First-principles data

Formula, System, Theory, Remark, "EB(Cl 2p3/2) (adsorbate-free surface E_vac = 0, calibrated to one experimental line) [eV]"
amorphous HfO₂ with a surface fluorine density of 6.7 nm⁻², "Cl atom (bonded to Mo; one of 2 alike) of intact adsorbed MoO2Cl2, coverage = 0.84/nm2", HSE06 ΔSCF on r²SCAN+rVV10 geometries, "its lab check passed, but had no case like this; one small patch, and a learned potential made the glass; the surface is metastable, as it has a lower form; at best metastable, as a reacted form is lower; less sure, as electrons probably drifted into a level that the hole pulls down", 206.14